First-principles data

At the r2SCAN + one-dimensional multiphonon theory with HSE06 coupling level, a B_i center in baddeleyite-type HfO2 (spin magnetic moments of 1 and 0 μB in charge states -2 and -3, respectively, metastable in charge state -2) (remark: one charge is never the lowest (negative U); depends on where the coupling is taken; such values missed their lab check badly, and real capture can be far faster) shows an electron capture cross section by direct multiphonon emission at 300 K for the defect in charge state -2 of 5.9e-19 cm².